formula	space group	system	theory	result
hexagonal AlAuLa	P-62m	-	HSE06 hybrid DFT	D(E) averaged from about 0.2 eV below to about 0.2 eV above EF 0.364 states/eV per atom
alpha′-InAg3	-	+1% uniaxial deformation along [111], cell otherwise fixed	HISS	D(E) averaged from about 0.2 eV below to about 0.2 eV above EF 0.235 states/eV per atom; Fermi-surface average of vF 14.85 10⁵ m/s